First-principles data

r2SCAN meta-GGA gives Bi₂CrS₄ (C2/m, monoclinic) a states at Fermi level with spin-orbit coupling of 0.18 per eV per atom. r2SCAN meta-GGA gives ordered Mg₀.₅Zn₂.₅Zr₂ (P4/mmm, tetragonal) a plasma frequency of 2.62 eV, a rms Fermi velocity of 3.71 ×10⁵ m/s, a resistivity times mean free path of 29.8 ×10⁻¹⁶ Ω m², a lowest plasma frequency of 1.72 eV, a highest plasma frequency of 2.97 eV and a resistivity times mean free path along best axis of 23.6 ×10⁻¹⁶ Ω m². HSE06 hybrid DFT gives Pd₂TiSi (Cmcm, orthorhombic) a calculated band gap of 0.00 eV. r2SCAN meta-GGA gives Ag3Zn13 (Amm2) an electrons per atom (filled shells, Ag 4d) of 9.9, a band centre from the Fermi level (filled shells, Ag 4d) of -5.68 eV, an electrons per atom (filled shells, Zn 3d) of 10 and a band centre from the Fermi level (filled shells, Zn 3d) of -7.96 eV. r2SCAN+rVV10 predicts that BiInS₃ (Ama2, orthorhombic) has an electron mass within layers of 0.36 m_e, an electron density of states mass of 0.41 m_e, an effective density of conduction states at 300 K of 6.5e+18 per cm³, a distance to the next conduction band of 0.52 eV, a hole mass of 1.2 m_e and a hole mass within layers of 1.1 m_e. r2SCAN meta-GGA predicts that Ca₈Pd₂Bi (C2/m, monoclinic) has an interband ε2 (0.5 eV) of 48, an interband ε2 (0.75 eV) of 43, an interband ε2 (1 eV) of 28, an interband ε2 (1.25 eV) of 24, an interband ε2 (1.5 eV) of 17 and an interband ε2 (2 eV) of 8.3. r2SCAN meta-GGA gives LaAgGa (C2/m, monoclinic) an elastic constant (C11) of 91.3 GPa, an elastic constant (C12) of 52.0 GPa, an elastic constant (C13) of 33.3 GPa, an elastic constant (C22) of 134 GPa, an elastic constant (C23) of 41.3 GPa and an elastic constant (C33) of 106 GPa. r2SCAN+U predicts that HoCrO4 (I4122) has a Curie temperature without 4f moments of 45 K, a mean field temperature without 4f moments of 64 K, a Curie Weiss temperature without 4f moments of 64 K, a magnon bandwidth of 63 meV, a spin wave stiffness of 97 meV Å² and an exchange stiffness of 0.50 pJ/m. r2SCAN meta-GGA predicts that Fe₃Al₂ (Fdd2, orthorhombic) has a mean Bader basin volume (Fe) of 15.4 Å³ and a mean Bader basin volume (Al) of 8.5 Å³. r2SCAN meta-GGA gives Ca6PdZn2 (Immm) a resistivity times mean free path along worst axis of 30.1 ×10⁻¹⁶ Ω m² and a spin polarisation of current of -5 %. r2SCAN meta-GGA predicts that Hf₂NbGe₆ (C222, orthorhombic) has an interband ε2 (0.5 eV) of 47, an interband ε2 (0.75 eV) of 33, an interband ε2 (1 eV) of 31, an interband ε2 (1.25 eV) of 29, an interband ε2 (1.5 eV) of 31 and an interband ε2 (2 eV) of 29. r2SCAN meta-GGA gives Dy₅NiPb₃ (P6₃/mcm, hexagonal) a bulk modulus of 64 GPa. r2SCAN+rVV10 gives Hg₃H₂As₂O₈ (C2/c, monoclinic) a distance to the next valence band of 0.31 eV. r2SCAN meta-GGA predicts that MgTeO4 (Pnc2) has a mean Bader charge (Mg) of 1.78 e, a mean Bader charge (Te) of 3.45 e and a mean Bader charge (O) of -1.31 e. r2SCAN meta-GGA predicts that Sc2IrPt3Si4 (P-4m2) has a shear modulus of 63.4 GPa, a Young's modulus of 171 GPa, a Poisson ratio of 0.35, a density of 10.1 g/cm³, a hydrostatic bulk modulus of 187 GPa and a universal anisotropy index of 0.31. HSE06 hybrid DFT gives K2CrCl5·H2O (Pnma) a sizes of the largest moments within atomic spheres (Cr) of 2.53 μB. r2SCAN+rVV10 gives Sb₃Se₄ (R-3m, rhombohedral) a nearest neighbours (Sb–Se) of 2.79 Å. HSE06 hybrid DFT predicts that Ra₂LaSbO₆ (Fm-3m, cubic) has a calculated band gap of 5.47 eV. r2SCAN meta-GGA predicts that HfTa4W (C2/m) has a nearest neighbours (Ta–W) of 2.77 Å and a nearest neighbours (Hf–Ta) of 2.92 Å. r2SCAN meta-GGA predicts that Ni₃AgSi₆ (R-3m, rhombohedral) has an elastic constant (C11) of 270 GPa, an elastic constant (C12) of 119 GPa, an elastic constant (C13) of 62.7 GPa, an elastic constant (C33) of 295 GPa, an elastic constant (C44) of 47.5 GPa and an elastic constant (C14) of -6.4 GPa. r2SCAN+rVV10 predicts that C₁₄H₁₄Cl₂N₄Pb (P2/c, monoclinic) has a mean Bader charge (Pb) of 1.32 e, a mean Bader charge (C) of 0.24 e, a mean Bader charge (N) of -1.08 e, a mean Bader charge (H) of 0.08 e and a mean Bader charge (Cl) of -0.70 e. r2SCAN meta-GGA predicts that KAm₂NbO₆ (C2/m, monoclinic) has an energy above hull of 0.0 meV/atom, a cohesive energy of 5.91 eV/atom, a density of 7.96 g/cm³ and a formation energy with spin-orbit coupling of -3.048 eV/atom. r2SCAN+rVV10 predicts that Cs₄Y₃ScTe₈ (R-3m, rhombohedral) has an electrons per atom (filled shells, Cs 5p) of 6.0, a band centre from the valence band top (filled shells, Cs 5p) of -8.85 eV, an electrons per atom (filled shells, Y 4d) of 1.8, an electrons per atom (filled shells, Sc 3d) of 1.6, a band centre from the valence band top (filled shells, Sc 3d) of -1.78 eV and an electrons per atom (filled shells, Te 5s) of 1.8. r2SCAN meta-GGA gives BaNi₂Zn₉ (I4₁/amd, tetragonal) a permittivity at 633 nm (ε1) of -5.3 and a permittivity at 633 nm (ε2) of 23.